Simulation summary

- Cs$_{2}$SnS$_{14}$ (P2$_{1}$/c, No. 14): r2SCAN+rVV10 electron density of states mass 2.0 m_e, effective density of conduction states at 300 K 6.9e+19 per cm³, distance to the next conduction band 0.00 eV, hole mass 9.1 m_e, hole density of states mass 8.9 m_e, effective density of valence states at 300 K 6.7e+20 per cm³
- Cs$_{2}$BaNpF$_{8}$ (I$\bar{4}$m2, No. 119): r2SCAN+U mean Bader basin volume (Cs) 33.6 Å³, mean Bader basin volume (Ba) 25.8 Å³, mean Bader basin volume (Np) 16.0 Å³, mean Bader basin volume (F) 15.7 Å³
- KCuMoCl$_{6}$ (C2/c, No. 15): r2SCAN+U+rVV10 electron effective mass 32.00 electron masses
- Gd3InO6 (Cmc21): DFT (r2SCAN) shear modulus 57.4 GPa, Young's modulus 151 GPa, Poisson ratio 0.31, density 7.87 g/cm³, hydrostatic bulk modulus 134 GPa, universal anisotropy index 0.56